First-principles data

Crystal  Space group  System  Functional  Remark  Result  experiment
SiGe₃  R3̄m  -  r2SCAN+rVV10  -  enthalpy of formation 0.0 eV/atom  -
SrAuSi₃  Fmm2  -  optPBE-vdW  -  calculated band gap 0.0 eV  SrAuSi3 (phase not stated): band gap 0 eV (a metal, no gap)
W4Si3Ge5  Imm2  at 5 GPa  r2SCAN+SOC  -  average volume per atom 14 Å^3/atom  -
KRhS2  R-3m  -  HSE06 hybrid DFT  -  calculated band gap 0.8 eV  -
InAlPSb  Pmm2  (001)-plane biaxial strain: -3%  PBEsol+D3(BJ)  -  ΔE vs. the undeformed cell 13.63 meV per atom; mean in-plane normal stress in the tension-positive convention -2.847 GPa  -
Mn₂InGa₂  Cmmm  -  r2SCAN meta-GGA  not the ground state; doubtful  average volume per atom 17 Å^3/atom  -
Li₂Mg₂SbP  P4mm  -  GGA-PBEsol  -  electron band mass 0.40 m_0  -
L12 Fe3Pt  Pm-3m  -3% biaxial strain in the (111) plane  MEAM (force field)  without LO-TO splitting  maximum zone-center phonon frequency (no LO-TO splitting) 266 cm^-1  -
InAl5P4Bi2  P3m1  -  r2SCAN meta-GGA  -  DOS within ~0.4 eV of E_F 0.156 states/eV per atom  -
YTiPdCu  F4̄3m  -  HSE06 hybrid DFT  doubtful: the cell is unstable against strain in DFT  bulk elastic modulus 86 GPa  -
Pb3Ge2S2Se3  R3m  -  r2SCAN meta-GGA  -  calculated band gap 0.7 eV  -
Ag₂InScO₄  P3̄m1  -  HSE06 hybrid DFT  -  calculated direct band gap 3.110 eV  -